Simulation summary

Pt2 Rb1 Se3 (space group R-3m), Va_Se^{0} defect, cell size N_atoms = 24 by DFT-HSE06 → calculated largest gap near EF 0.348 eV, calculated E_LUMO − E_HOMO 0.348 eV
Cd1 In4 Mg1 O8 (space group R3m), Mg_In^{0} defect (6-fold site), vs. pure elements, 28 atoms/cell by DFT-HSE06 (remark: doubtful: it includes the strain energy of another functional's geometry) → defect formation enthalpy ΔHf 0.0 eV
Ga1 N1 O1 Zn1 (space group Pmc2_1), (010) slab, d_slab = 11.2 Å by DFT-r2SCAN → conduction band minimum below the vacuum level 4.5 eV
BaZrWN4 (space group P21/m), (100) surface, 10.9 Å film by DFT-HSE06 → surface energy per unit area 0.9 J m-2
As1 Au2 Bi1 Cs4 (space group Amm2), Ge_Bi defect, 1/4 substitution by DFT-HSE06 → calculated largest gap near EF 0.822 eV, calculated E_LUMO − E_HOMO 0.822 eV, cell spin magnetic moment 1 μB, maximum spin magnetic moment on a single atom 0.228 μB
Ca2YCu2 (space group P4/mbm), Mn substituting for Cu, 1 in 12 by DFT-HSE06 (remark: doubtful) → cell spin magnetic moment 4.388 μB
Cl5 Cs2 F1 Ir1 (space group I4mm), F_i^{0} defect, cell size N_atoms = 36 by BEEF-vdW → electronic density of states near the Fermi level (within about 0.4 eV) 0.548 states/eV per atom, spin polarization near the Fermi level -38.11 %, cell spin magnetic moment 2.996 μB, maximum spin magnetic moment on a single atom 0.696 μB
Mn2 Ru1 Sn1 (space group F-43m), (110) slab, d_slab = 8.6 Å by DFT-PBEsol (remark: doubtful) → workfunction 4.5 eV
Eu5Pd2 (space group C2/c), (001) surface, 3.8 Å film by DFT-PBEsol → spin polarization near the Fermi level 78.04 %, maximum spin magnetic moment on a single atom 6.924 μB
Co3Zn (space group R-3m), (11-20) surface, 5.0 Å film by DFT-PBEsol → surface energy per unit area 2.3 J m-2
Ta2Co (space group I4/mcm) by DFT-HSE06 → calculated bandgap 0.0 eV; vs experimental value: band gap 0 eV (C16, a metal, no gap)
C1 Cu1 K1 Si1 (space group P4mm) by DFT-PBEsol (remark: doubtful: the gap is so narrow that the bands may be inverted) → harmonic mean of the directional hole effective masses 0.797 m0
In6N2P3As (space group Cm), Te substituting for As, 1 in 4 by DFT-PBEsol (remark: doubtful) → substitution energy -0.1 eV
Au2 Ga4 Sr3 (space group C2/m), (110) slab, d_slab = 8.3 Å by PET-OMat-S (machine-learned potential) → surface energy per unit area 0.6 J m-2
AgP2VS6 (space group P2/c), sheet, 2 layers by rVV10 (remark: not the ground state) → cleavage energy Ecl 0.4 J m-2
FeTeSe (space group P2/m), neutral Se vacancy, 24-atom cell by DFT-r2SCAN (remark: doubtful: the moment doesn't fit the electron count, so bands are partly filled on this k-mesh) → cell spin magnetic moment 4.103 μB, maximum spin magnetic moment on a single atom 2.492 μB
Rh5 Sn3 (space group Cmmm), Pt_Rh defect (next to 6 Rh and 6 Sn), 1/20 substitution by DFT-r2SCAN → electronic density of states near the Fermi level (within about 0.4 eV) 0.468 states/eV per atom
InGa6P3As4 (space group R3m), Fe substituting for Ga (site 1 of 6), 1 in 18 by PET-OMat-S+D3(BJ) (machine-learned potential) → substitution energy 1.5 eV
Al1 P3 Si1 (space group Pnma), (100) slab, d_slab = 8.8 Å by HSEsol (remark: doubtful: the cells may differ in a second way, such as a distortion that only some of them made, so their differences needn't come from the stated change) → calculated bandgap 1.0 eV
Ca1 Pt1 Sb1 (space group Pnma) by HISS → electronic density of states near the Fermi level (within about 0.4 eV) 0.318 states/eV per atom
NiNbP2 (space group P63/mmc), Ta substituting for Nb, 1 in 8 by r²SCAN-L → substitution energy 0.3 eV
IrNi7 (space group Fm-3m), Ru substituting for Ir, 1 in 4 by HISS → electronic density of states near the Fermi level (within about 0.4 eV) 0.238 states/eV per atom, spin polarization near the Fermi level -35.21 %, maximum spin magnetic moment on a single atom 1.685 μB
Ti2PdZn (space group I4/mmm) by PET-MAD-S 1.6 (machine-learned potential) → elastic stiffness c44 72.36 GPa, Poisson's ratio (Voigt–Reuss–Hill average) 0.354, speed of sound (longitudinal, polycrystalline) 5.014 km/s, shear sound speed (polycrystalline) 2.385 km/s, ΘD (elastic) 322.0 K
Au3 Pd2 Sn2 (space group C2/m), (100) slab, d_slab = 4.6 Å by r²SCAN+SOC → electronic density of states near the Fermi level (within about 0.2 eV) 0.524 states/eV per atom
Cr1 Pt3 (space group P6_3/mmc), (0001) slab, d_slab = 4.5 Å by PBEsol+DMFT → largest paramagnetic-state d-shell local moment at long times 4.117 μB, largest instantaneous d-shell magnetic moment 4.241 μB
Be1 Cl6 Ge1 K2 (space group R3) by DFT-PBEsol → unit-cell parameter a 7.010 Å, crystal density 2.104 g/cc, average nearest-neighbour interatomic distance 2.339 Å, mean separation ⟨d⟩ between potassium and its 6 closest neighbors 3.149 Å
Li5PS (space group P4/mmm), C substituting for P, 1 in 8 by DFT-PBEsol → calculated largest gap near EF 1.217 eV, calculated E_LUMO − E_HOMO 0.000 eV
Mg2 Pd3 Sn1 (space group P-3m1), (10-10) slab, d_slab = 15.6 Å by DFT-r2SCAN → average nearest-neighbour interatomic distance 2.691 Å, slab thickness d between the centres of the outermost atoms 14.23 Å, shortest interatomic distance 2.564 Å
Al4 Co2 Ru3 Ta1 (space group Amm2) by DFT-r2SCAN (remark: doubtful) → maximum spin magnetic moment on a single atom 0.476 μB
In1 Sb1 Sn1 (space group P6_3mc), (11-20) slab, d_slab = 8.5 Å by DFT-HSE06 → calculated bandgap 0.0 eV
Cu4 Ge1 Hg2 S8 Sn1 (space group Amm2) by PBEsol0 → calculated bandgap 1.6 eV
Al1 Ca1 Zn3 (space group I4mm), (100) slab, d_slab = 10.4 Å by DFT-HSE06 (remark: doubtful: it includes the strain energy of another functional's geometry) → surface energy per unit area 1.0 J m-2